Simulation summary

## Pb4CdTe5 (space group I4/m)
BLYP results
remark: doubtful: the gap is so narrow that the bands may be inverted
electron effective mass: 0.17 m_e

## Na2YSbSe4 (space group P2/m)
MS2 results
remark: doubtful
electron effective mass: 0.25 m_e

## Li3Ag2AuF6 (space group C2/m)
AK13 results
electron effective mass: 1.69 m_e

## ZnGa2SnN4 (space group I-42m)
PBEsol results
electron effective mass: 0.09 m_e

## Sc2InGaO6 (space group P-3m1)
v2-sregTM results
electron effective mass: 0.30 m_e

## Y2SnS4 (space group C2/m)
PBEsol results
remark: doubtful
electron effective mass: 0.67 m_e

## Al6P3SbAs2 (space group Cm)
r²SCAN results
remark: doubtful
electron effective mass: 0.32 m_e

## Te4Bi3AsSe2 (space group Cm)
r2SCAN+D3(BJ) results
electron effective mass: 0.16 m_e

## CdHg2In3Sb3Te3 (space group Cm)
HSE06 results
electron effective mass: 0.03 m_e

## YGaF6 (space group R-3)
r²SCAN results
electron effective mass: 0.59 m_e

## Cs2Y2S3Te (space group P3m1)
SCAN results
electron effective mass: 0.51 m_e

## ZrSi2C3 (space group Pmm2)
LAK results
electron effective mass: 0.39 m_e